Q: What does EAM (force field) give for CuPt4 in I4/m?
A: The lowest q = 0 optical phonon frequency ν_opt (minus sign if imaginary) is 93.60 cm^-1.

Task: estimate the rev-vdW-DF2 result for WPt2 in Immm, orthorhombic (at 8 gigapascals).
Answer: lowest q = 0 optical phonon frequency ν_opt (minus sign if imaginary) 115.0 cm^-1

Q: What does PET-MAD-S 1.6 (machine-learned potential) give for HfMo2N2 in Immm, orthorhombic?
A: The lowest q = 0 optical phonon frequency ν_opt (minus sign if imaginary) is 129.9 cm^-1.

Task: estimate the PET-OMat-S (machine-learned potential) result for Sc2GaP in Cmcm, orthorhombic.
Answer: lowest q = 0 optical phonon frequency ν_opt (minus sign if imaginary) 76.92 cm^-1

Task: estimate the SevenNet-0+D3(BJ) (machine-learned potential) result for Zn5S4Te in R3m, rhombohedral (at 4.5 gigapascals).
Answer: lowest q = 0 optical phonon frequency ν_opt (minus sign if imaginary) 17.87 cm^-1

Q: What does PET-OMAD-S (machine-learned potential) give for InAlSb2 in P-4m2, tetragonal?
A: The lowest q = 0 optical phonon frequency ν_opt (minus sign if imaginary) is 41.40 cm^-1.

Task: estimate the GAM result for Li3TaO4 in I-42m, tetragonal.
Answer: lowest q = 0 optical phonon frequency ν_opt (minus sign if imaginary) 246.0 cm^-1, mean high-frequency relative permittivity 2.940, orientationally averaged refractive index in the long-wavelength limit 1.715 and optical anisotropy Δn (ne − no) -0.010

Q: What does r2SCAN meta-GGA give for MoSi2 in Cmcm, orthorhombic?
A: The lowest q = 0 optical phonon frequency ν_opt (minus sign if imaginary) is 149.4 cm^-1.

Task: estimate the PET-MAD-S 1.6 (machine-learned potential) result for CsLaO2 in R-3m, rhombohedral.
Answer: lowest q = 0 optical phonon frequency ν_opt (minus sign if imaginary) 52.65 cm^-1, direction-averaged lattice contribution to the thermal conductivity at 300 K 5.521 W/m-K, lattice contribution to the thermal conductivity normal to the c axis at 300 K 6.146 W/m-K, c-axis lattice thermal conductivity at 300 K 4.273 W/m-K and κl,avg (300 K, no isotope scattering) 5.522 W/m-K

Q: What does DFT (PBEsol) give for TiSi3C4 in P3m1, trigonal (+1.6% strain applied along the [0001] axis)?
A: The lowest q = 0 optical phonon frequency ν_opt (minus sign if imaginary) is 103.7 cm^-1, the direction-averaged lattice contribution to the thermal conductivity at 300 K is 121.5 W/m-K, the lattice contribution to the thermal conductivity normal to the c axis at 300 K is 160.0 W/m-K, the c-axis lattice thermal conductivity at 300 K is 44.59 W/m-K and the κl,avg (300 K, no isotope scattering) is 136.4 W/m-K.

Task: estimate the vdW-DF3-opt2 result for PtS2Cl2 in C2/m, monoclinic (+2.4% strain applied along the [010] axis).
Answer: lowest q = 0 optical phonon frequency ν_opt (minus sign if imaginary) 99.93 cm^-1

Q: What does DFT (PBEsol) give for InGaV2O8 in C2/m?
A: The lowest q = 0 optical phonon frequency ν_opt (minus sign if imaginary) is 121.7 cm^-1.

Q: What does EAM (force field) give for Co4Pd in Immm?
A: The lowest q = 0 optical phonon frequency ν_opt (minus sign if imaginary) is 92.66 cm^-1.

Task: estimate the HSE06 hybrid DFT result for GaRhF6 in R-3, rhombohedral.
Answer: lowest q = 0 optical phonon frequency ν_opt (minus sign if imaginary) 144.2 cm^-1

Task: estimate the r2SCAN meta-GGA result for TaNbAsN in Pc, monoclinic.
Answer: lowest q = 0 optical phonon frequency ν_opt (minus sign if imaginary) 121.2 cm^-1

Q: What does MACE-MPA-0+D3(BJ) (machine-learned potential) give for ε-InSe?
A: The lowest q = 0 optical phonon frequency ν_opt (minus sign if imaginary) is 17.01 cm^-1.

Task: estimate the rVV10 result for BaAs2Te4 in R-3m, rhombohedral.
Answer: lowest q = 0 optical phonon frequency ν_opt (minus sign if imaginary) 28.75 cm^-1

Task: estimate the DFT (PBEsol) result for NbAu4 in I4/m, tetragonal (-2.4% strain applied along the [001] axis).
Answer: lowest q = 0 optical phonon frequency ν_opt (minus sign if imaginary) 80.50 cm^-1

Task: estimate the PET-MAD-S 1.6 (machine-learned potential) result for In4AlSb5 in I-4.
Answer: lowest q = 0 optical phonon frequency ν_opt (minus sign if imaginary) 51.80 cm^-1

Task: estimate the MACE-MPA-0 (machine-learned potential) result for B11 TiAg in P4/nmm, tetragonal (ε = +2.4% along [110], all other strain components zero).
Answer: lowest q = 0 optical phonon frequency ν_opt (minus sign if imaginary) 77.49 cm^-1

Task: estimate the PET-OMAD-S (machine-learned potential) result for VTa4MoC6 in P-3m1, trigonal.
Answer: lowest q = 0 optical phonon frequency ν_opt (minus sign if imaginary) 69.86 cm^-1

Task: estimate the PET-OMAD-S (machine-learned potential) result for TiAl in Pmma, orthorhombic.
Answer: lowest q = 0 optical phonon frequency ν_opt (minus sign if imaginary) 102.1 cm^-1

Q: What does r2SCAN meta-GGA give for Sr2ScNbO6 in C2/m, monoclinic (+1.2% [001]/[010] shear strain)?
A: The lowest q = 0 optical phonon frequency ν_opt (minus sign if imaginary) is 60.95 cm^-1, the mean high-frequency relative permittivity is 4.511 and the orientationally averaged refractive index in the long-wavelength limit is 2.124.

Task: estimate the PET-OMat-S (machine-learned potential) result for TiMo7 in P4/mmm (-1% biaxial strain in the (001) plane).
Answer: lowest q = 0 optical phonon frequency ν_opt (minus sign if imaginary) 148.7 cm^-1

Task: estimate the HSE06 hybrid DFT result for LaYCo2Ge2Si4 in Amm2, orthorhombic.
Answer: lowest q = 0 optical phonon frequency ν_opt (minus sign if imaginary) 101.0 cm^-1

Q: What does PET-OMat-S (machine-learned potential) give for BaRhCoAs2 in I-4m2, tetragonal?
A: The lowest q = 0 optical phonon frequency ν_opt (minus sign if imaginary) is 76.90 cm^-1.

Q: What does r2SCAN meta-GGA give for Bi2O2Se in I4/mmm (+1% uniaxial strain along [001])?
A: The lowest q = 0 optical phonon frequency ν_opt (minus sign if imaginary) is 13.30 cm^-1.

Task: estimate the r2SCAN meta-GGA result for rhombohedral perovskite KNbO3 (-1% (11-20) biaxial strain).
Answer: lowest q = 0 optical phonon frequency ν_opt (minus sign if imaginary) 176.4 cm^-1, mean high-frequency relative permittivity 4.976 and orientationally averaged refractive index in the long-wavelength limit 2.231
Measurements on unstrained KNbO3 (Amm2) find an electronic permittivity of 4.69 and a refractive index of 2.33 (at 633 nm).

Task: estimate the DFT (PBEsol) result for IrCu2Al in I4/mmm.
Answer: lowest q = 0 optical phonon frequency ν_opt (minus sign if imaginary) 142.1 cm^-1

Task: estimate the PET-OMAD-S (machine-learned potential) result for Ga3AlPBi3 in Pmm2, orthorhombic (keeping the Ga3AlPSb3 lattice).
Answer: lowest q = 0 optical phonon frequency ν_opt (minus sign if imaginary) 15.41 cm^-1

Task: estimate the DFT (PBEsol) result for BaZnBiH in P3m1, trigonal.
Answer: lowest q = 0 optical phonon frequency ν_opt (minus sign if imaginary) 87.40 cm^-1

Task: estimate the PET-OMat-S (machine-learned potential) result for KBeSb in P63/mmc, hexagonal.
Answer: lowest q = 0 optical phonon frequency ν_opt (minus sign if imaginary) 44.27 cm^-1